Computed values

At the HSE06 with spin–orbit coupling level, the Ga0.9375Al0.0625N/Ga0.8125In0.1875N interface, (0001) orientation, at the in-plane lattice constant of GaN (remark: this method failed a lab check: barrier for holes) shows a hole barrier from the first layer into the second layer of -0.257 eV.
At the HSE06 with spin–orbit coupling level, the GaN/In0.25Al0.125Ga0.625N interface, (0001) orientation, at the in-plane lattice constant of GaN (remark: this method failed a lab check: barrier for holes) shows a hole barrier from the first layer into the second layer of -0.152 eV.
According to a dielectric-dependent hybrid with spin–orbit coupling, the PbGeO3/LaLu0.25Al0.75O3 interface, (001) orientation, at the in-plane lattice constant of PbGeO3 (remark: the hole barrier from the first layer into the second missed its lab check) has a hole barrier from the first layer into the second layer of 0.643 eV.
According to HSE06 with spin–orbit coupling, CdS0.875Se0.125/Hg0.6875Zn0.3125S0.6875Te0.3125 on InP(001) has a hole barrier from the first layer into the second layer of -0.931 eV and a calculated band gap E_g of the second layer of 0.587 eV.
According to HSE06 with spin–orbit coupling, In0.375Al0.25Ga0.375N/In0.3125Al0.6875N on In0.25Ga0.75N(0001) (remark: this method failed a lab check: barrier for holes) has a hole barrier from the first layer into the second layer of 0.266 eV.
According to HSE06 with spin–orbit coupling, Si0.90625Sn0.09375/Ge on Si(001) (remark: the electron barrier from the first layer into the second missed its lab check) has a hole barrier from the first layer into the second layer of -0.737 eV.
According to a dielectric-dependent hybrid with spin–orbit coupling, SrTiO3/YAl0.25Lu0.75O3 on NdScO3(001) (remark: the hole barrier from the first layer into the second missed its lab check) has a hole barrier from the first layer into the second layer of 0.241 eV.
At the HSE06 with spin–orbit coupling level, the GaN/In0.0625Al0.0625Ga0.875N interface, (10−10) orientation, at the in-plane lattice constant of GaN (remark: this method failed a lab check: barrier for holes) shows a hole barrier from the first layer into the second layer of -0.049 eV.
At the HSE06 with spin–orbit coupling level, the Al0.75In0.25N/Al0.9375In0.0625N interface, (0001) orientation, at the in-plane lattice constant of GaN (remark: this method failed a lab check: barrier for holes) shows a hole barrier from the first layer into the second layer of 0.204 eV.
At the level of a dielectric-dependent hybrid with spin–orbit coupling, the LaLu0.75Sc0.25O3/LaIn0.75Al0.25O3 interface, (001) orientation, at the in-plane lattice constant of LaLu0.75Sc0.25O3 (remark: the hole barrier from the first layer into the second missed its lab check) shows a hole barrier from the first layer into the second layer of 0.039 eV.
At the HSE06 with spin–orbit coupling level, the Ga0.8125In0.1875N/GaN interface, (10−10) orientation, at the in-plane lattice constant of ZnO (remark: this method failed a lab check: barrier for holes) shows a hole barrier from the first layer into the second layer of 0.053 eV.
At the level of a dielectric-dependent hybrid with spin–orbit coupling, the LaLuO3/Pb0.5Ba0.5HfO3 interface, (001) orientation, at the in-plane lattice constant of Pb0.5Ba0.5HfO3 (remark: the hole barrier from the first layer into the second missed its lab check) shows a hole barrier from the first layer into the second layer of -0.203 eV.
According to HSE06 with spin–orbit coupling, the In0.375Al0.4375Ga0.1875N/Al0.8125In0.1875N interface, (0001) orientation, at the in-plane lattice constant of In0.1875Ga0.8125N (remark: this method failed a lab check: barrier for holes) has a hole barrier from the first layer into the second layer of 0.208 eV.
According to HSE06 with spin–orbit coupling, the In0.25Al0.5625Ga0.1875N/GaN interface, (0001) orientation, at the in-plane lattice constant of GaN (remark: this method failed a lab check: barrier for holes) has a hole barrier from the first layer into the second layer of -0.140 eV.
According to HSE06 with spin–orbit coupling, the Ga0.9375Al0.0625N/Al0.8125In0.1875N interface, (10−10) orientation, at the in-plane lattice constant of GaN (remark: this method failed a lab check: barrier for holes) has a hole barrier from the first layer into the second layer of 0.334 eV.
At the level of a dielectric-dependent hybrid with spin–orbit coupling, the Ba0.5Pb0.5Zr0.5Sn0.5O3/LaLuO3 interface, (001) orientation, at the in-plane lattice constant of Ba0.5Pb0.5Zr0.5Sn0.5O3 (remark: the hole barrier from the first layer into the second missed its lab check) shows a hole barrier from the first layer into the second layer of -0.092 eV.
At the HSE06 with spin–orbit coupling level, the Ga0.5625Al0.4375N/Ga0.8125In0.1875N interface, (10−10) orientation, at the in-plane lattice constant of GaN (remark: this method failed a lab check: barrier for holes) shows a hole barrier from the first layer into the second layer of -0.424 eV.
At the HSE06 with spin–orbit coupling level, the Ga0.6875In0.3125N/Ga0.875In0.125N interface, (0001) orientation, at the in-plane lattice constant of ZnO (remark: this method failed a lab check: barrier for holes) shows a hole barrier from the first layer into the second layer of 0.146 eV.
At the HSE06 with spin–orbit coupling level, AlN/In0.375Al0.625N on GaN(0001) (remark: this method failed a lab check: barrier for holes) shows a hole barrier from the first layer into the second layer of -0.385 eV.
According to HSE06 with spin–orbit coupling, the In0.25Al0.5Ga0.25N/Ga0.9375In0.0625N interface, (0001) orientation, at the in-plane lattice constant of GaN (remark: this method failed a lab check: barrier for holes) has a hole barrier from the first layer into the second layer of -0.180 eV.
According to HSE06 with spin–orbit coupling, the Al0.6875In0.3125N/Ga0.625Al0.375N interface, (0001) orientation, at the in-plane lattice constant of GaN (remark: this method failed a lab check: barrier for holes) has a hole barrier from the first layer into the second layer of 0.061 eV.
According to HSE06 with spin–orbit coupling, the Ga0.4375Al0.5625N/Al0.8125In0.1875N interface, (10−10) orientation, at the in-plane lattice constant of GaN (remark: this method failed a lab check: barrier for holes) has a hole barrier from the first layer into the second layer of 0.045 eV.
At the HSE06 with spin–orbit coupling level, the GaN/Al0.625In0.375N interface, (10−10) orientation, at the in-plane lattice constant of ZnO (remark: this method failed a lab check: barrier for holes) shows a hole barrier from the first layer into the second layer of 0.233 eV.
At the HSE06 with spin–orbit coupling level, the Ga0.1875Al0.8125N/Al0.75In0.25N interface, (0001) orientation, at the in-plane lattice constant of GaN (remark: this method failed a lab check: barrier for holes) shows a hole barrier from the first layer into the second layer of -0.133 eV.
According to HSE06 with spin–orbit coupling, In0.3125Al0.4375Ga0.25N/In0.3125Al0.6875N on Mg0.25Zn0.75O(10−10) (remark: this method failed a lab check: barrier for holes) has a hole barrier from the first layer into the second layer of 0.078 eV.
According to HSE06 with spin–orbit coupling, In0.1875Al0.8125N/Al0.0625Ga0.9375N on ZnO(0001) (remark: this method failed a lab check: barrier for holes) has a hole barrier from the first layer into the second layer of -0.328 eV.
At the HSE06 with spin–orbit coupling level, InSb/In0.75Al0.25Sb on InP0.1875Sb0.8125(110) shows a hole barrier from the first layer into the second layer of 0.175 eV and a calculated band gap E_g of the first layer of 0.156 eV.